Simulation summary

crystal	space group	system	method	remark	result
wurtzite GaN	P63mc	Ca on Ga's site next to In on Ga's site, charge 0, spin 1/2, about C1 symmetry	HSE06	-	net spin magnetization summed over all Ca sites 0.04 electrons; net spin magnetization summed over all Ga sites -0.02 electrons; net spin magnetization summed over all In sites 0.00 electrons; net spin magnetization summed over all N sites 0.98 electrons
monoclinic Ga$_2$O$_3$	-	Ca$_\text{Ga}$–Fe$_\text{Ga}$ complex, charge -1, spin 5/2, on the Ga site with 6 O at a mean 2.00 Å and the Ga site with 6 O at a mean 2.00 Å, about C1 symmetry	r2SCAN on HSE06 geometries	-	net spin magnetization summed over all Ca sites 0.00 electrons; net spin magnetization summed over all Fe sites 4.17 electrons; net spin magnetization summed over all Ga sites 0.05 electrons; net spin magnetization summed over all O sites 0.78 electrons
diamond cubic Si	Fd-3m	interstitial Ca, charge 0, spin 1, about C3v symmetry	r2SCAN on HSE06 geometries	probably depends on the cell's size	net spin magnetization summed over all Ca sites 0.12 electrons; net spin magnetization summed over all Si sites 1.88 electrons
monoclinic HfO$_2$	P2$_1$/c	Ca$_\text{Hf}$–Ta$_\text{Hf}$ complex, charge -2, spin 1/2, about C1 symmetry	HSE06	-	net spin magnetization summed over all Ca sites 0.00 electrons; net spin magnetization summed over all Hf sites 0.08 electrons; net spin magnetization summed over all O sites 0.25 electrons; net spin magnetization summed over all Ta sites 0.67 electrons